DD-RSH-CAM gives an O monovacancy (V_{O}) in orthorhombic MgCa3O4 (Cmmm, no. 65) (Wyckoff position 4h (0.26, 0, 0.5)) (remark: further charges may be stable) a double donor level (+/2+) above Ev of 3.53 eV, a double donor level (+/2+) below Ec of 3.78 eV, a donor level (0/+) above Ev of 4.87 eV and a donor level (0/+) below Ec of 2.44 eV.
r²SCAN gives an Al–F defect pair (Al_{Ga}–F_{i}) in monoclinic indium gallium zinc oxide (P2/m, no. 10) (compositionally ordered alloy) (remark: Al_Ga–F_i can rearrange into a lower defect) an acceptor level (−/0) above Ev of 0.25 eV.
r²SCAN predicts that an O–vacancy defect pair (O_{S}–V_{S}) in 2H-tungsten(IV) sulfide has an acceptor level (−/0) above Ev of 0.87 eV.
HSE gives a Se antisite on the Cd site (Se_{Cd}) in cubic ZnCd3Se4 (P-43m, no. 215) a double donor level (+/2+) above Ev of 0.18 eV, a double donor level (+/2+) below Ec of 1.52 eV, a donor level (0/+) above Ev of 0.50 eV and a donor level (0/+) below Ec of 1.20 eV.